First-principles data

DFT (r2SCAN) run on amorphous In-Ga-Zn-O (In:Ga:Zn = 4:1:1), O atom (bonded to 4 In; to 3 In without the defect; 3.15 Å from the defect) at an O vacancy (charge +2; the missing O was bonded to 3 In; nearest metals In at 2.3 Å, In at 2.4 Å, In at 2.8 Å, In at 3.6 Å and In at 3.6 Å) (remark: not checked against measurements; a learned potential made the glass; includes a lasting rearrangement of the glass; without the cell's charged background, about 0.2 eV higher per unit of positive charge; with the core hole its sign may differ) finished: initial-state O 1s binding-energy shift (relative to its element's mean in the defect-free film) = -0.17 eV, initial-state O 1s binding-energy shift (relative to the same atom without the defect) = 0.40 eV
DFT (r2SCAN) run on amorphous In-Ga-Zn-O (In:Ga:Zn = 3:2:1), O atom (bonded to 2 In, 1 Ga and 1 Zn; to 1 In, 1 Ga and 1 Zn without the defect; 3.84 Å from the defect) at an O vacancy (charge 0; the missing O was bonded to 1 In, 1 Ga and 1 Zn; nearest metals In at 1.8 Å, Ga at 2.5 Å, Zn at 2.6 Å, Zn at 2.7 Å and In at 3.3 Å) (remark: not checked against measurements; a learned potential made the glass; it may ionize in a larger cell; with the core hole its sign may differ) finished: initial-state O 1s binding-energy shift (relative to its element's mean in the defect-free film) = -0.03 eV, initial-state O 1s binding-energy shift (relative to the same atom without the defect) = 0.11 eV
DFT (r2SCAN) run on amorphous In-Ga-Zn oxide (In:Ga:Zn = 1:2:1), O atom (bonded to 1 In, 2 Ga and 1 Zn; 2.70 Å from the defect) at an O vacancy (charge 0; the missing O was bonded to 1 In, 1 Ga and 1 Zn; nearest metals Ga at 1.7 Å, Zn at 1.7 Å, In at 2.9 Å, Ga at 3.1 Å and Ga at 3.2 Å) (remark: not checked against measurements; a learned potential made the glass; includes a lasting rearrangement of the glass; with the core hole its sign may differ) finished: initial-state O 1s binding-energy shift (relative to its element's mean in the defect-free film) = 0.51 eV, initial-state O 1s binding-energy shift (relative to the same atom without the defect) = 0.23 eV
DFT (r2SCAN) run on non-crystalline In-Ga oxide of metal composition In:Ga = 1:1, interstitial H (charge -1; with two electrons trapped on metals) (remark: not checked against measurements; a learned potential made the glass; without the cell's charged background, about 0.2 eV higher per unit of positive charge; with the core hole its sign may differ; some sites may ionize in a larger cell; some sites aren't minima in HSE06; most sites include a lasting rearrangement of the glass; most sites are probably less stable than at charge +1) finished: initial-state O 1s binding-energy shift (averaged over the O other than a hydroxyl's within 4 Å of the defect, relative to the same atoms without it, mean over 32 sites) = -0.06 eV, initial-state O 1s binding-energy shift (averaged over the O other than a hydroxyl's within 4 Å of the defect, relative to the same atoms without it, lowest of 32 sites) = -0.29 eV, initial-state O 1s binding-energy shift (averaged over the O other than a hydroxyl's within 4 Å of the defect, relative to the same atoms without it, highest of 32 sites) = 0.27 eV
DFT (r2SCAN) run on amorphous In-Ga-Zn-O (In:Ga:Zn = 1:4:1), O atom (bonded to 3 Ga and 1 Zn; 3.04 Å from the defect) at an O vacancy (charge 0; the missing O was bonded to 2 Ga and 1 Zn; nearest metals Ga at 1.5 Å, Ga at 1.6 Å, Zn at 2.2 Å, Zn at 3.6 Å and Zn at 3.6 Å) (remark: not checked against measurements; a learned potential made the glass; with the core hole its sign may differ) finished: initial-state O 1s binding-energy shift (relative to its element's mean in the defect-free film) = -0.26 eV, initial-state O 1s binding-energy shift (relative to the same atom without the defect) = -0.13 eV
DFT (r2SCAN) run on amorphous In-Ga-Zn-O (In:Ga:Zn = 2:3:1), O atom (bonded to 1 In, 1 Ga and 1 Zn; 3.55 Å from the defect) at interstitial H (charge -1; as H on metal; nearest metals Zn at 1.7 Å, Zn at 2.0 Å, In at 2.4 Å, In at 2.8 Å and Ga at 3.6 Å) (remark: not checked against measurements; a learned potential made the glass; usually not the lowest form at this charge; includes a lasting rearrangement of the glass; without the cell's charged background, about 0.2 eV higher per unit of positive charge; with the core hole its sign may differ) finished: initial-state O 1s binding-energy shift (relative to its element's mean in the defect-free film) = -0.88 eV, initial-state O 1s binding-energy shift (relative to the same atom without the defect) = -0.08 eV
DFT (r2SCAN) run on amorphous Ga-Zn oxide (Ga:Zn = 1:2), O atom (of a hydroxyl; neighbours Zn at 1.93 Å (which has 4 O), Zn at 1.97 Å (3 O); H at 0.971 Å; 0.97 Å from the defect) at interstitial H (charge -1; as a hydroxyl; nearest metals Zn at 2.4 Å, Zn at 2.5 Å, Zn at 2.6 Å, Zn at 2.6 Å and Ga at 3.2 Å) (remark: not checked against measurements; a learned potential made the glass; metals trap two of the electrons, and in HSE06 such forms are almost never as stable as charge +1; includes a lasting rearrangement of the glass; without the cell's charged background, about 0.2 eV higher per unit of positive charge; with the core hole its sign may differ) finished: initial-state O 1s binding-energy shift (relative to its element's mean in the defect-free film) = 0.23 eV, initial-state O 1s binding-energy shift (relative to the same atom without the defect) = 0.78 eV
DFT (r2SCAN) run on non-crystalline In-Ga oxide of metal composition In:Ga = 1:2, O atom (bonded to 1 In and 2 Ga; 2.91 Å from the defect) at interstitial H (charge -1; as H on metal; nearest metals In at 1.7 Å, In at 2.3 Å, Ga at 3.0 Å, In at 3.1 Å and Ga at 3.1 Å) (remark: not checked against measurements; a learned potential made the glass; usually not the lowest form at this charge; without the cell's charged background, about 0.2 eV higher per unit of positive charge; with the core hole its sign may differ) finished: initial-state O 1s binding-energy shift (relative to its element's mean in the defect-free film) = 0.07 eV, initial-state O 1s binding-energy shift (relative to the same atom without the defect) = 0.08 eV
DFT (r2SCAN) run on InGaZnO4 quenched into the amorphous state at 3 K ps⁻¹, O atom (bonded to 1 In, 1 Ga and 2 Zn; to 1 In and 2 Zn without the defect; 3.61 Å from the defect) at interstitial H (charge +1; as a hydroxyl; nearest metals Ga at 2.3 Å, Ga at 2.6 Å, In at 2.8 Å, Zn at 2.9 Å and In at 3.0 Å) (remark: not checked against measurements; a learned potential made the glass; includes a lasting rearrangement of the glass; without the cell's charged background, about 0.2 eV higher per unit of positive charge; with the core hole its sign may differ) finished: initial-state O 1s binding-energy shift (relative to its element's mean in the defect-free film) = 0.17 eV, initial-state O 1s binding-energy shift (relative to the same atom without the defect) = 1.10 eV
DFT (r2SCAN) run on non-crystalline In-Ga oxide of metal composition In:Ga = 1:5, O atom (bonded to 3 Ga; 3.05 Å from the defect) at interstitial H (charge -1; as a hydroxyl; nearest metals Ga at 2.3 Å, Ga at 2.5 Å, Ga at 2.6 Å, Ga at 2.7 Å and Ga at 2.7 Å) (remark: not checked against measurements; a learned potential made the glass; metals trap two of the electrons, and in HSE06 such forms are almost never as stable as charge +1; includes a lasting rearrangement of the glass; without the cell's charged background, about 0.2 eV higher per unit of positive charge; with the core hole its sign may differ) finished: initial-state O 1s binding-energy shift (relative to its element's mean in the defect-free film) = 0.13 eV, initial-state O 1s binding-energy shift (relative to the same atom without the defect) = 0.24 eV
DFT (r2SCAN) run on non-crystalline In-Zn oxide of metal composition In:Zn = 2:1, O atom (bonded to 2 In and 1 Zn; to 3 In and 1 Zn without the defect; 3.34 Å from the defect) at interstitial H (charge -1; as a hydroxyl; nearest metals Zn at 2.4 Å, In at 2.6 Å, In at 2.7 Å, Zn at 2.8 Å and In at 2.9 Å) (remark: not checked against measurements; a learned potential made the glass; it may ionize in a larger cell; metals trap two of the electrons, and in HSE06 such forms are almost never as stable as charge +1; includes a lasting rearrangement of the glass; without the cell's charged background, about 0.2 eV higher per unit of positive charge; with the core hole its sign may differ) finished: initial-state O 1s binding-energy shift (relative to its element's mean in the defect-free film) = 0.09 eV, initial-state O 1s binding-energy shift (relative to the same atom without the defect) = 0.18 eV
DFT (r2SCAN) run on amorphous In-Ga-Zn-O (In:Ga:Zn = 2:1:2), O atom (bonded to 2 In, 1 Ga and 1 Zn; 3.06 Å from the defect) at an O vacancy with one H 2.2 Å away (charge -1; as H on metal; the missing O was bonded to 3 In and 1 Ga; the metals nearest to the vacant site are Ga at 1.6 Å, In at 2.2 Å, In at 2.5 Å, In at 2.5 Å and Ga at 3.4 Å) (remark: not checked against measurements; a learned potential made the glass; it may ionize in a larger cell; metals trap two of the electrons, and in HSE06 such forms are almost never as stable as charge +1; without the cell's charged background, about 0.2 eV higher per unit of positive charge; with the core hole its sign may differ) finished: initial-state O 1s binding-energy shift (relative to its element's mean in the defect-free film) = -0.06 eV, initial-state O 1s binding-energy shift (relative to the same atom without the defect) = -0.01 eV